First-principles data

C6H3ClF5N [P-1] / r²SCAN+rVV10 / 3p-projected electron count per Cl site in the occupied bands: 5.7 / mean energy of the filled chlorine 3p states measured from the valence band edge: -0.67 eV / 2p-projected electron count per F site in the occupied bands: 5.2 / mean energy of the filled fluorine 2p states measured from the valence band edge: -6.02 eV
LaPdSb [F-43m] / r²SCAN+rVV10 / compression modulus: 86 GPa